{"compound": "tetragonal Ga2NiRhBa", "space_group": "I-4m2", "method": "PET-OMat-S (machine-learned potential)", "shear modulus (Hill average) [GPa]": 23.89, "Young's modulus (Hill average) [GPa]": 62.23, "elastic constant C11 [GPa]": 96.31, "elastic constant C12 [GPa]": 37.95, "elastic constant C13 [GPa]": 44.49, "elastic constant C33 [GPa]": 51.45}
{"compound": "Al2ZnO4 spinel", "system": "-1.5% biaxial strain in the (001) plane, other dimensions held", "method": "DFT (PBEsol)", "energy relative to the unstrained cell [meV/atom]": 6.628, "mean in-plane stress, positive in tension [GPa]": -7.217}